Simulation summary

SrLaIn (P6₃/mmc), neutral In_Sr, 36-atom host supercell, chemical potentials taken from the elemental phases; N12 (remark: doubtful: it includes the strain energy of another functional's geometry); defect formation energy -0.18 eV
AgCu₂Al₂ (P4/mbm), neutral Al_Ag, 40-atom host supercell, chemical potentials taken from the elemental phases; BLYP (remark: doubtful: it includes the strain energy of another functional's geometry); defect formation energy 0.33 eV
Hf₂Fe₇ (C2/m), neutral Oᵢ, supercell of 36 atoms, under hafnium-rich conditions; r2SCAN+rVV10 (remark: doubtful: it includes the strain energy of another functional's geometry); defect formation energy -3.45 eV
Ba₂Mg₄Sn₃Sb (P4̄m2), neutral V_Sb, 40-atom host supercell, chemical potentials taken from the elemental phases; r2SCAN+SOC (remark: doubtful: it includes the strain energy of another functional's geometry); defect formation energy 1.55 eV
Co13Ni3 (Amm2), neutral Co vacancy (site 4 of 7), 32-atom cell, Ni-rich; vdW-DF2 (remark: doubtful: it includes the strain energy of another functional's geometry); defect formation energy 0.90 eV
Li₂TlBiCl₆ (R3̄), neutral Tlᵢ, 30-atom host supercell, chemical potentials taken from the elemental phases; PET-OMat-S (machine-learned potential); defect formation energy 0.36 eV
TeAs₂ (P3̄m1), neutral V_As (site 1 of 3), supercell of 63 atoms, under tellurium-rich conditions; MS-B86bl (remark: doubtful: it includes the strain energy of another functional's geometry); defect formation energy 1.35 eV
Sr₅AgO₆ (C2/m), neutral Srᵢ, 36-atom host supercell, chemical potentials taken from the elemental phases; DFT-PBEsol (remark: doubtful: a label or description may not fit the structure that was computed); defect formation energy -2.88 eV
K₂ScTlI₆ (R3), neutral Tl_I (site 1 of 2), 30-atom host supercell, chemical potentials taken from the elemental phases; DFT (LDA) (remark: doubtful: it includes the strain energy of another functional's geometry); defect formation energy 3.66 eV
UNi5 (F-43m), neutral H interstitial, 24-atom cell, Ni-rich; r2SCAN+rVV10; defect formation energy -0.05 eV
WPt₁₄Pd (P4/mmm), neutral Pd_Pt (site 3 of 5), 32-atom host supercell, chemical potentials taken from the elemental phases; DFT-PBEsol; defect formation energy -0.03 eV
TiNiC (P6̄2m), neutral Ti_Ni, 27-atom host supercell, chemical potentials taken from the elemental phases; MACE-MPA-0 (machine-learned potential); defect formation energy 0.01 eV
MoO₃ (P1), neutral V_O (site 12 of 12), supercell of 32 atoms, under molybdenum-rich conditions; SCAN+rVV10 (remark: doubtful: it includes the strain energy of another functional's geometry); defect formation energy 0.23 eV
Ca₃La₂ (R3̄m), neutral Hᵢ, supercell of 35 atoms, under calcium-rich conditions; DFT-r2SCAN; defect formation energy -0.83 eV
ordered Ta₀.₇₅Nb₀.₂₅ (P4/mmm), neutral V_Ta (next to 4 Nb and 4 Ta), supercell of 32 atoms, under tantalum-rich conditions; DFT-r2SCAN; defect formation energy 2.69 eV
Ca₂Pd₃AuAs₄ (P4̄m2), neutral V_As (site 3 of 3), 40-atom host supercell, chemical potentials taken from the elemental phases; DFT-r2SCAN; defect formation energy 1.95 eV
ordered AlP₀.₅As₀.₅ (Pca2₁), neutral Al_As, 32-atom host supercell, chemical potentials taken from the elemental phases; DFT (LDA) (remark: doubtful: it includes the strain energy of another functional's geometry); defect formation energy 2.25 eV
AgCuNiSn (R-3m), neutral Sn vacancy (next to 2 Cu and 6 Ni), 32-atom cell, from the pure elements; DFT (LDA) (remark: doubtful: it includes the strain energy of another functional's geometry); defect formation energy 1.75 eV
Ca₂PtO₄ (Cmmm), neutral V_Ca, 28-atom host supercell, chemical potentials taken from the elemental phases; r2SCAN+D3(BJ); defect formation energy 8.40 eV
ordered InAs₀.₂₅Sb₀.₇₅ (I4̄2m), neutral As_Sb (site 1 of 2), 32-atom host supercell, chemical potentials taken from the elemental phases; DFT-PBEsol; defect formation energy -0.10 eV
portlandite CaH₂O₂, neutral Caᵢ, 45-atom host supercell, chemical potentials taken from the elemental phases; DFT-r2SCAN (remark: doubtful: it includes the strain energy of another functional's geometry); defect formation energy 2.34 eV
Ti₄RuCoCu₂ (P4mm), neutral Ti_Ru, 32-atom host supercell, chemical potentials taken from the elemental phases; DFT-PBEsol; defect formation energy -0.16 eV
TiTaCr4 (F-43m), neutral Ti vacancy, 24-atom cell, from the pure elements; DFT-r2SCAN; defect formation energy 5.33 eV
YCu₆O₈ (Fm3̄m), neutral V_Y, 60-atom host supercell, chemical potentials taken from the elemental phases; DFT-PBEsol; defect formation energy 11.51 eV